Calculated properties

gas-phase dissociation RhCp(cod) → Rh(cod) + Cp, cod: 1,5-cyclooctadiene by r2SCAN-D4//ωB97X-D3(BJ) (remark: not checked against measurements) → 0 K bond dissociation energy 3.89 eV
clean C54-TiSi2(001) surface, reaction HfCl4 → HfCl3* + Cl* at a full inhibitor layer of 3-hexyne (bound by hexyne → C6H9* + H*; 2.6 per nm²), 1.57 nm² periodic slab model by optB88-vdW//r2SCAN+rVV10 (remark: not checked against measurements; an unconfirmed saddle; other bonds change too; the slab has a lower form) → TS energy relative to separated reactants 0.78 eV, ΔE‡ (from the adsorbed state) 1.33 eV, inhibitor-induced shift in transition-state energy (inhibited minus uninhibited surface, each at its best site) 3.99 eV
the gas-phase reaction WH6 + H2O → WH5(OH) + H2 by transition-state theory on ωB97M-V//PBE0-D3(BJ) (remark: not checked against measurements; the reactants first form a complex; the barrier from the reactants' complex may be much higher) → lg(k′/s⁻¹) at 200 °C and 100 Pa coreactant partial pressure, pseudo-first-order 5.6, lg(k′/s⁻¹) at 300 °C and 100 Pa coreactant partial pressure, pseudo-first-order 5.2, lg(k′/s⁻¹) at 400 °C and 100 Pa coreactant partial pressure, pseudo-first-order 5.0
hafnon (HfSiO4), complex of an interstitial H atom and an O-site vacancy, charge +1, Cs symmetry, local vibrational mode: the 2nd highest of 2, a bend or wag of H across its bond to Si, in a phonon gap by PBEsol at r2SCAN's lattice (remark: its lab check passed, but had no case like this; the H fills the vacancy) → harmonic frequency ω 708 cm-1
the aqueous cleavage of the Ge-H bond of Ge(GeH3)2F-H (a cluster model of germanium) by water, 3 further explicit waters, in pure water, associative path by r2SCAN-D4/SMD//B3LYP-D4 (remark: this method missed its lab check; ωB97M-V's barriers for Ge and SiGe are far above those from measured etch rates) → ΔG‡ at 25 °C (maximum rise in G from the reactants or any prior minimum) 112.7 kJ/mol, log10 of the pseudo-first-order Eyring rate constant per bond in s⁻¹ at 25 °C in pure water -7.0
gaseous SiMe2F, name: fluorodimethylsilicon by r2SCAN-D4//ωB97X-D3(BJ) (remark: not checked against measurements) → VIE 8.01 eV, ionization energy (adiabatic) 6.84 eV, E(neutral) − E(anion) with both at the neutral equilibrium geometry 0.36 eV, first VDE of the corresponding monoanion 1.51 eV
bare monoclinic HfO2(-111), C atom (bonded to 2 H, O and C) of intact adsorbed EtOH, coverage 0.76 per nm² by r2SCAN on r2SCAN+rVV10 geometries → Bader atomic charge q(C) in the electronic ground state 0.51 e, Bader charge on core-ionised C, counting the hole's positive charge -0.57 e, adsorbate's uptake of Bader electrons in response to core ionisation (overstates the charge transfer) 0.15
3C-SiC [F-43m], Nb on C's site, charge +1, Nb relaxed off the site, no free-carrier scattering, 1e20 defects/cm³ by HSE06 (partly with r2SCAN force constants) + T-matrix and Boltzmann transport (remark: the same calculation in r2SCAN missed its lab check on dopants that give free carriers; the defect's scattering is probably a little low; may not be converged in the phonon mesh; from a small supercell, whose images affect the defect strongly) → 200 K lattice thermal conductivity 219 W/mK, 400 K lattice thermal conductivity 136 W/mK, 600 K lattice thermal conductivity 103 W/mK